{"compound": "tungsten silicide (WSi2)", "space_group": "I4/mmm", "system": "copper diffusing by the vacancy mechanism, Si-substitutional, in a pair with V_Si, rich limits at Δμi = 0 or zero vacancy formation energy, whichever is reached first, without other compounds", "method": "optB86b-vdW on r2SCAN geometries", "remark": "the same calculation in r2SCAN missed its lab check; may not be converged with the cell's size; diffusion in real samples may be far faster", "diffusion activation energy at the equilibrium vacancy concentration under W-rich conditions [eV]": 2.52, "diffusion activation energy at the equilibrium vacancy concentration under Si-rich conditions [eV]": 2.98}
{"compound": "gaseous tetrakis(ethylmethylamido)tin (Sn(NEtMe)4)", "system": "N atom (bonded to 2 C and Sn; one of 4 alike), molecule in vacuo", "method": "RPBE ΔSCF on r2SCAN+rVV10 geometries", "nitrogen 1s ionisation energy referred to the vacuum level and calibrated against one measured line [eV]": 403.05, "ΔBE(N 1s) vs. gas-phase NH3 (reference N bonded to 3 H) [eV]": -2.47}
{"compound": "bare (110) face of tungsten", "system": "tetrakis(dimethylamido)zirconium adsorbed on a full inhibitor layer of butanethiol (bound by BuSH → C4H9* + S* + ½ H2; 2.7 per nm²), less one molecule per cell,, A = 1.48 nm², P = 10 Pa", "method": "transition-state theory on rev-vdW-DF2//r2SCAN+rVV10", "remark": "not checked against measurements; its electronic state is in doubt; with estimated vibrations", "lg θeq for molecular adsorption at 250 °C, with no reactions considered": -6.8}
{"compound": "product complex of the gas-phase protolysis NiCp2 + HCl → NiCpCl + CpH", "system": "2S+1 = 3", "method": "PW6B95-D3(BJ)//ωB97X-D3(BJ)", "remark": "not checked against measurements", "298 K enthalpy referenced to the isolated reactants [kJ mol⁻¹]": -18.6}
{"compound": "the aqueous cleavage of the Ga-P bond of Ga(OH)2(H2O)-PH2 (a cluster model of GaP) by water", "system": "1 further explicit water, in pure water, hydrolysis", "method": "LC-ωPBE-D3(BJ)/SMD//B3LYP-D4", "remark": "this method missed its lab check; the change with temperature is unreliable; the metal has fewer neighbors than in many solids, so may react far more easily than its film; the metal may hold too few waters; ωB97M-V's barriers on metals are below measured ones", "log10 of the pseudo-first-order Eyring rate constant per bond in s⁻¹ at 80 °C in pure water": 2.6, "log10 of the pseudo-first-order Eyring rate constant per bond in s⁻¹ at 160 °C in pure water": 3.1}
{"compound": "SiGe (F-43m) with N on 0.926% of the Si sites (2.2×10²⁰ cm⁻³)", "system": "ordered alloy, periodic array of neutral dopants, at the undoped r2SCAN lattice, no spin-orbit coupling", "method": "DFT (r2SCAN)", "remark": "not checked against measurements; one dopant per cell can't show mixed charge states", "number of free carriers per dopant atom in the host bands": 0.00}
{"compound": "a-InGaZnO (In:Ga:Zn = 1:2:1)", "system": "Ga atom (bonded to 4 O; 3.93 Å from the defect) at interstitial H (charge -1; as a hydroxyl; nearest metals Zn at 2.3 Å, Zn at 2.4 Å, Ga at 2.5 Å, In at 2.7 Å and In at 3.0 Å)", "method": "LAK on r2SCAN geometries", "remark": "such values missed their lab check; a learned potential made the glass; metals trap two of the electrons, and in HSE06 such forms are almost never as stable as charge +1", "gallium-71 quadrupolar coupling C_Q [MHz]": 6.3}
{"compound": "CH3C(CH)NCHCHNC(CH2)CH3* dissociation to CH3C(CH)NCHCHNC(CH)CH3* + H* on the NiAl(110) surface exposing both Al and Ni", "method": "rev-vdW-DF2", "remark": "this method missed its lab check", "energy barrier for the surface reaction from the adsorbed initial state [eV]": 0.39}